Computed values

- Al(MeCp)I adsorbed on Al-terminated D023-ZrAl3(110): rev-vdW-DF2 (remark: some starts fell apart, so it may be short-lived) shortest bond from adsorbate Al to surface Zr 2.70 Å, shortest bond from adsorbate Al to surface Al 2.84 Å, shortest bond from adsorbate I to surface Al 2.78 Å, longest C-C bond length within the adsorbate 1.49 Å, longest Al-C bond length within the adsorbate 2.48 Å, Al-I bond length within the adsorbate 2.94 Å